First-principles data

When SiH2(NHtBu)2 adsorbed on bare Ru(0001) (adsorbed as the whole molecule, 0.63 per square nanometre) is calculated with vdW-DF2 (remark: at best metastable, as a reacted form is lower in r2SCAN+rVV10), the closest bonding distance of adsorbate Si to surface Ru is 2.45 angstrom.